Calculated properties

DD-PBE0 on HSE06 geometries gives a complex of substitutional arsenic on the nitrogen site and substitutional fluorine on the nitrogen site in wurtzite gallium(III) nitride (charge +1, spin 1/2, about C1 symmetry, nucleus: Ga with 3 N at 1.92 to 1.94 Å, 2.9 Å from the atom with the most spin) (remark: this charge is never the stable one) a ⁶⁹Ga quadrupole coupling constant of 61.9 MHz and an integrated spin magnetization in the atom's Voronoi volume of 0.152 electrons.